DFT results

FeSc2Mg (P4/mmm, #123) ((001) biaxial strain, ε = +1%) was studied in SevenNet-0 (machine-learned potential), where its cell volume per atom equals 19.8 Å³/atom. Within HSE06, Al2Ga3Hf3 (Pmmm, #47) is found to have a cell volume per atom of 17.8 Å³/atom. ordered Al0.5Ga1.5Sn2O7 (P1, #1) was studied in SevenNet-0 (machine-learned potential), where its cell volume per atom equals 14.0 Å³/atom. SnBa6O8 (Fm-3m, #225) ((001) biaxial strain, ε = -3%) was studied in rigid-ion Morse (force field), where its cell volume per atom equals 20.0 Å³/atom. Ag2GeSTe2 (Cmc21, #36) (uniaxially strained by -0.8% along [100]) was studied in r2SCAN, where its cell volume per atom equals 27.8 Å³/atom. BaSiO3 (R-3m, #166) ((0001) biaxial strain, ε = -0.75%) was studied in PBEsol, where its cell volume per atom equals 11.5 Å³/atom. Ti2SnPtS8 (P2/m) (-1% biaxial strain in the (001) plane) was studied in rev-vdW-DF2, where its cell volume per atom equals 19.8 Å³/atom. Within HSE06, SnTe2 (Pa-3) (-3% biaxial strain in the (111) plane) is found to have a cell volume per atom of 36.0 Å³/atom. ScTaMo4 (C2/m) was studied in PET-OMat-S (machine-learned potential), where its cell volume per atom equals 16.8 Å³/atom. RhCoMnHf (F-43m, #216) was studied in PET-OMat-S (machine-learned potential), where its cell volume per atom equals 14.9 Å³/atom. KAt (P63/mmc, #194) was studied in HSE06, where its cell volume per atom equals 61.0 Å³/atom. Within PET-MAD-S 1.6 (machine-learned potential), Zn2V3 (I4/mmm, #139) (uniaxially strained by +1.5% along [110]) is found to have a cell volume per atom of 13.3 Å³/atom. Within SevenNet-l3i5 (machine-learned potential), cubic double perovskite TaAlSr2O6 (uniaxially strained by +1% along [110]) is found to have a cell volume per atom of 12.2 Å³/atom. Within HSE06, ZnSr4 (I4/mmm, #139) is found to have a cell volume per atom of 45.9 Å³/atom. Mo2W3Ta2 (R-3m, #166) ((0001) biaxial strain, ε = +1%) was studied in HSE12s, where its cell volume per atom equals 16.3 Å³/atom. Within MACE-MPA-0 (machine-learned potential), ordered GaSb0.25As0.75 (Cm, #8) is found to have a cell volume per atom of 25.2 Å³/atom. PbCsGeO3F (P-6m2, #187) was studied in r2SCAN, where its cell volume per atom equals 21.2 Å³/atom. Cd5OSe4 (I-4m2, #119) was studied in MACE-MPA-0 (machine-learned potential), where its cell volume per atom equals 26.8 Å³/atom. Within MACE-MPA-0 (machine-learned potential), BaMg3Ge8O20 (Pm) is found to have a cell volume per atom of 11.1 Å³/atom. Sn2InAu4Sb (Pmm2, #25) was studied in r2SCAN+rVV10, where its cell volume per atom equals 21.6 Å³/atom. Within LDA, MoTi2Ge6 (C222, #21) ((001) biaxial strain, ε = -1%) is found to have a cell volume per atom of 14.6 Å³/atom. Co3RhZr4 (P4/mmm, #123) was studied in PBEsol, where its cell volume per atom equals 15.9 Å³/atom. Within r2SCAN+D3(BJ)-ATM, C8H10P2 (P21/c, #14) is found to have a cell volume per atom of 11.2 Å³/atom. Within MACE-MPA-0 (machine-learned potential), TaYN2 (P3m1, #156) (P3m1 ordered phase, 25% dissimilar pairs) is found to have a cell volume per atom of 12.4 Å³/atom.